Calculated properties

| crystal | symmetry | theory | result |
|---|---|---|---|
| Y4TeSe3 | Pm-3m | r²SCAN+rVV10 | mean Bader charge (Y) 1.66 e; mean Bader charge (Te) -1.69 e; mean Bader charge (Se) -1.65 e |
| Cs3MoF6 | I4/mmm | r²SCAN+U shifted to the HSE06 gap | refractive index at 589 nm (across c) 1.55; refractive index at 589 nm (along c) 1.56 |